Computed values

Q: What does r²SCAN with semicore states give for an O atom (bonded to 2 In, 1 Ga and 1 Zn at 1.85 to 2.38 Å) in amorphous InGaZnO4 with a low mass density of 5.24 g cm⁻³ (pristine structure from quench run 5) (remark: such values missed their lab check; a learned potential made the glass)?
A: The ¹⁷O quadrupolar coupling constant C_Q is 4.13 MHz.